Within r2SCAN, Bi$_3$Li$_3$O$_{12}$Te$_2$ (space group Ia$\bar{3}$d, cubic) is found to have a net magnetization of 0.00 Bohr magnetons per atom.
Within r2SCAN, O$_{11}$V$_2$W$_2$ (space group Pbam, orthorhombic) is found to have a net magnetization of 0.00 Bohr magnetons per atom.
Within r2SCAN, a (100)-oriented HfO$_6$Sr$_2$Ti surface (space group P2$_1$/c, monoclinic) is found to have a specific surface energy of 1.30 J m-2.
AlHfO$_{16}$Ta$_5$ (space group P2, monoclinic) was studied in r2SCAN, where its calculated min. direct gap equals 3.32 eV.
Within r2SCAN, Yb6Nb13C18 (space group R-3m) is found to have a volume of 12.4 Å³ per atom.
Within r²SCAN+U, Li2Mg3Ni2AlO8 (space group P-1) is found to have a volume of 8.8 Å³ per atom.
Within r2SCAN, Ag3As2O6 (space group P63/mcm) is found to have a theoretical density of 6.80 g/cm3, a signed distance to the hull of all other phases (positive above) of 86 meV atom⁻¹, a cohesive energy of the solid of 3.67 eV atom⁻¹ and a density of states at the Fermi level of 0.13 per eV per atom.
B$_8$C$_8$Nd$_7$S$_2$SeTe$_2$ (space group P1, triclinic) was studied in r²SCAN+rVV10, where its weighted surface energy γ̄ (Wulff shape) equals 0.63 J m-2, its fractional area of the dominant set of symmetry-equivalent faces on the Wulff polyhedron equals 70 %, its flatness of the Wulff polyhedron equals 5.1, its crystal elongation from the Wulff construction equals 1.01, its sphericity of the equilibrium crystal shape equals 0.61 and its formation energy of a 5-nanometer particle equals -0.836 eV atom⁻¹.
a (01$\bar{1}$)-oriented Ge$_6$SbSc$_3$Te$_{12}$ surface (space group P$\bar{1}$, triclinic) was studied in r2SCAN, where its specific surface energy equals 0.24 J m-2.
Within r2SCAN, AlAs$_2$In (space group P$\bar{4}$m2, tetragonal) is found to have a volume of 25.6 Å³ per atom.
Within RPBE, a (100)-oriented CaKO$_4$RbSn surface (space group I$\bar{4}$, tetragonal) (remark: relaxed again to a volume 9% larger than its try's) is found to have a H adsorption energy (RPBE) of 0.06 eV.
Within r2SCAN, Mo$_6$Se$_8$Th (space group R$\bar{3}$, rhombohedral) is found to have a shear modulus G of 50 GPa and an elastic modulus (E) of 127 GPa.
Ni$_3$Si$_2$ (space group Cmcm, orthorhombic) was studied in r2SCAN, where its bulk modulus B$_0$ equals 208 GPa.
Bi$_2$F$_4$S (space group C2/m, monoclinic) was studied in HSE06, where its calculated min. direct gap equals 2.95 eV and its calculated band gap with SOC equals 2.13 eV.
Within PBEsol, V5B12 (space group P6/mmm) is found to have a volume of 7.6 Å³ per atom.
a (001)-oriented MoNb$_3$S$_8$Tm surface (space group Cmcm, orthorhombic) was studied in r2SCAN (remark: 4f levels left out), where its valence band maximum below the vacuum level equals 2.84 eV.
Within PBEsol, B$_8$BiHf$_4$Ta$_2$Tl (space group Imm2, orthorhombic) is found to have a weighted surface energy γ̄ (Wulff shape) of 0.75 J m-2, a fractional area of the dominant set of symmetry-equivalent faces on the Wulff polyhedron of 80 %, a flatness of the Wulff polyhedron of 7, a crystal elongation from the Wulff construction of 1.08, a sphericity of the equilibrium crystal shape of 0.52 and a formation energy of a 5-nanometer particle of -0.629 eV atom⁻¹.
Within r2SCAN, the (101) surface of BiCuCl2F2 (space group C2/c) (remark: perhaps lowered by a distortion) is found to have a specific surface energy of 0.13 J m-2.
CdF2·2H2O (space group C2221) was studied in r²SCAN+rVV10, where its net magnetization equals 0.00 Bohr magnetons per atom.
H$_2$STh (space group Pmmn, orthorhombic) was studied in r2SCAN, where its shear modulus G equals 47 GPa and its elastic modulus (E) equals 117 GPa.
CaY₂HfTe₆ (space group #12) was studied in r²SCAN+rVV10, where its theoretical density equals 5.72 g/cm3, its signed distance to the hull of all other phases (positive above) equals 49 meV atom⁻¹ and its cohesive energy of the solid equals 4.73 eV atom⁻¹.
Within r²SCANh, AuGa$_{20}$O$_{48}$Y$_{11}$ (space group C2, monoclinic) is found to have a volume of 11.6 Å³ per atom.
Sr2Cu2CdTiS6 (space group P21/c) was studied in r2SCAN, where its volume equals 20.0 Å³ per atom.
Within r²SCAN+rVV10, O$_6$WZn$_3$ (space group C2/c, monoclinic) is found to have a theoretical density of 7.04 g/cm3, a signed distance to the hull of all other phases (positive above) of 85 meV atom⁻¹ and a cohesive energy of the solid of 4.95 eV atom⁻¹.
Within r²SCAN+D4, BiLaLi$_2$Te (space group R$\bar{3}$m, rhombohedral) is found to have a theoretical density of 5.42 g/cm3 and a signed distance to the hull of all other phases (positive above) of 187 meV atom⁻¹.
Within r2SCAN, AlCd$_2$O$_6$Pa (space group P2$_1$/c, monoclinic) is found to have a theoretical density of 7.97 g/cm3, a signed distance to the hull of all other phases (positive above) of 81 meV atom⁻¹ and a cohesive energy of the solid of 5.54 eV atom⁻¹.
Within r2SCAN, Ta2NbO7F (space group Cmmm) is found to have a ΔE$_f$ of -3.03 eV atom⁻¹.
Within r²SCAN0, Ba$_4$HfO$_6$ (space group R$\bar{3}$c, rhombohedral) is found to have a calculated min. direct gap of 5.45 eV, a theoretical density of 6.87 g/cm3 and a signed distance to the hull of all other phases (positive above) of 61 meV atom⁻¹.
Within r²SCAN0, Ca$_7$F$_{48}$GeMg$_{16}$ (space group C2, monoclinic) is found to have a net magnetization of 0.00 Bohr magnetons per atom.
GaLiO$_4$Zn$_2$ (space group I$\bar{4}$, tetragonal) was studied in the study of doping limits (r²SCAN, against HSE06's band edges), where its VBM-referenced Fermi energy at the hole-doping limit equals 1.46 eV and its E$_{CBM}$ − E$_{pin}$ for n-type doping equals -0.44 eV.
N$_9$Sc$_8$Zr (space group I4/mmm, tetragonal) was studied in r2SCAN, where its net magnetization equals 0.00 Bohr magnetons per atom.
B$_2$Eu$_3$Ni$_7$ (space group R$\bar{3}$m, rhombohedral) was studied in r2SCAN, where its shear modulus G equals 56 GPa and its elastic modulus (E) equals 145 GPa.